First-principles data

surface reaction Rh(CH2CHCH2)(CO)2_ads → Rh(CH2CHCH2)(CO)_ads + CO_ads over Rh(100) by rev-vdW-DF2 (remark: it probably has a faster way to split) => d(Rh–C) at the transition state for the bond being cleaved 2.51 Å, modulus of the imaginary harmonic frequency of the transition structure on a rigid slab 95 cm^-1, Bader charge on the adsorbate in the transition state (net) -0.37 e, zero-point energy correction to the forward activation energy -0.02 eV
amorphous In-Ga-O with In:Ga = 2:1, O atom (bonded to 2 In and 1 Ga; 3.86 Å from the defect) at an O vacancy holding two H (charge 0; as two H on metals; the missing O was bonded to 1 In and 2 Ga; nearest metals Ga at 2.0 Å, Ga at 2.1 Å, In at 2.4 Å, In at 2.9 Å and Ga at 3.6 Å) by HSE06 on r²SCAN geometries (remark: such values missed their lab check; a learned potential made the glass) => NQCC C_Q for ¹⁷O 5.76 MHz
Zn diffusion along the coincidence interface of Mo(001) with TiN(001), matched at 8:9 surface cells, rotated by 45°, TiN strained by -0.7% and -0.7% by DFT (r2SCAN) (remark: this method missed its lab check; an idealized interface) => E(substitutional Zn) − E(most stable Zn state there) 0.00 eV
Si0.5Ge0.5(100)(2×1) with one Cl per dimer atom, etch step H(g) → H (on its neighbour Si), with the surface's Si-Si parted (the first reaction of H• near the Si-Si back bond of (*Ge)(*GeCl)(*Si)SiCl), 1.22 nm² cell by HSE06-D3(BJ)//r²SCAN+rVV10 with a ωB97M-V cluster correction (remark: r2SCAN+rVV10 missed its lab check on barriers; a lower path may exist; another bond may react more easily; one random arrangement of the alloy; semilocal DFT tends to lower or remove radicals' barriers; the saddle may be that of another motion) => activation energy from the adsorbed state 0.08 eV, relative energy of the transition state, with the separated reactants as zero 0.06 eV, barrier height for the reverse reaction 1.02 eV, overall barrier height, max(E_j − E_i) for state j after state i 0.08 eV
amorphous As2Se3, reaction Se-Se + HF → Se-F + H-Se of one molecule with one Se-Se bond, at one 2.37 Å bond picked as typical, with the attacked Se bonded to 1 Se and 1 As, and the leaving Se to 1 Se and 1 As at an angle of 90° to the bond by PBE0-D3(BJ) on r²SCAN+rVV10 geometries (remark: a learned potential made the glass) => calculated Γ-point band gap of the cell before the molecule is introduced 2.58 eV, calculated E_g(Γ) of the cell in the reactant complex 2.49 eV, calculated gamma-point energy gap of the simulation cell at the TS geometry 2.45 eV, calculated zone-center band gap of the reacted supercell 2.55 eV
single Mn atom on freestanding graphene with a H-terminated four-atom hole (one C and its three neighbours), one H on each of 6 rim atoms, at the transition state for passing through by r²SCAN+rVV10 => deformation energy, E_def, of the 2D sheet 1.21 eV
amorphous In-Ga-Zn-O (In:Ga:Zn = 2:3:1), Zn atom (bonded to 3 O; to 4 O without the defect; 1.77 Å from the defect) at an O vacancy (charge 0; the missing O was bonded to 1 In, 1 Ga and 2 Zn; nearest metals Ga at 1.3 Å, Zn at 1.8 Å, Zn at 1.9 Å, In at 2.4 Å and In at 3.3 Å) by HSE06 on r²SCAN geometries (remark: such values missed their lab check; a learned potential made the glass) => ⁶⁷Zn quadrupole coupling constant (C_Q) 12.2 MHz
amorphous In-Ga-Zn-O (In:Ga:Zn = 3:1:1), O atom (bonded to 1 In and 2 Ga; 3.88 Å from the defect) at an O vacancy (charge +2; the missing O was bonded to 1 In and 2 Ga; nearest metals Ga at 2.1 Å, Ga at 2.2 Å, In at 2.8 Å, In at 3.4 Å and In at 3.5 Å) by DFT (r2SCAN) (remark: not checked against measurements; a learned potential made the glass; without the cell's charged background, about 0.2 eV higher per unit of positive charge; with the core hole its sign may differ) => initial-state O 1s binding energy relative to the average for oxygen in the defect-free film -0.20 eV, initial-state O 1s core-level shift (CLS) from the same atom's binding energy in the pristine structure 0.35 eV